Simulation summary

Compound & Symmetry & System & Method & Remark & Electron affinity [eV] & measured \\
\hline
InClBr2 & P1 & sheet, 1 layer & mTASK & - & 3.37 & - \\
CsLiI2 & Immm & (001) surface, 8.6 Å film & MGGAC & - & 1.19 & - \\
FrTlCl$_{3}$ & No. 225 & (110) slab, 15.6 Å thick & GGA-PBEsol & - & 4.94 & - \\
BaCaBiBr & No. 166 & (10$\bar{1}$1) slab, 13.5 Å thick & optB88-vdW & - & 2.34 & - \\
stishovite (silicon dioxide) & - & (101) slab, 9.0 Å thick & DFT-LDA & - & 4.20 & SiO2 (phase not stated): electron affinity = 0.9 eV \\
half-Heusler NaCdAs & - & (110) slab, 13.8 Å thick & HSE06 hybrid DFT & - & 3.25 & - \\
MgGa$_{2}$GeN$_{4}$ & No. 121 & (100) slab, 6.9 Å thick & HSE06 hybrid DFT & - & 5.77 & - \\
AlGeO$_{3}$ & No. 162 & (10$\bar{1}$0) slab, 12.6 Å thick & HSE06 hybrid DFT & - & 2.81 & - \\
MgPb3S4 & R-3m & (11-20) surface, 8.1 Å film & HSE06 hybrid DFT & - & 2.80 & - \\
KHBr2 & P63/mmc & (11-20) surface, 10.2 Å film & HSE06 hybrid DFT & - & 1.73 & - \\
MgZnO$_{2}$ & No. 115 & (100) slab, 4.9 Å thick & HSE06 hybrid DFT & - & 2.92 & - \\
Ge$_{2}$SnF$_{8}$ & - & neutral Sn$_\text{Ge}$ in a sheet, periodic cell with 33 atoms & HISS & doubtful & 2.47 & - \\
YAgSnTe3 & P21/m & (001) surface, 9.4 Å film & r2SCAN meta-GGA & - & 3.98 & - \\
Ca$_{2}$HfO$_{4}$ & No. 55 & (100) slab, 11.4 Å thick & HSE06 hybrid DFT & - & 2.93 & - \\
ScCuOS & No. 129 & (101) slab, 13.2 Å thick & HISS & - & 2.94 & - \\
MgCd$_{3}$STe$_{3}$ & No. 156 & (11$\bar{2}$0) slab, 11.1 Å thick & DFT-LDA & - & 4.12 & - \\
K2CdSnS4 & I-4 & (100) surface, 7.2 Å film & vdW-DF2 & - & 4.20 & - \\
yttrium(III) bromide & - & neutral V$_\text{Y}$ in a sheet, periodic cell with 32 atoms & HSE06 hybrid DFT & - & 5.78 & - \\
Cd$_{2}$HgO$_{3}$ & No. 44 & (010) slab, 16.2 Å thick & GGA-PBEsol & - & 5.68 & - \\
HfSn4SSe9 & - & sheet & GGA-PBEsol & doubtful & 5.56 & - \\
LaAuO & R-3m & (11-20) surface, 10.1 Å film & SCAN+rVV10 & - & 2.86 & - \\
Cd₃SSeTe & Imm2, No. 44 & (100) slab, 6.5 Å thick & HSE06@PBE & - & 3.89 & - \\
monoclinic iron(III) arsenate & No. 14 & (010) slab, 12.2 Å thick & HISS & not the ground state & 4.75 & - \\
MgBe$_{2}$Te$_{3}$ & No. 9 & (010) slab, 18.9 Å thick & r2SCAN+D3(BJ) & - & 3.09 & - \\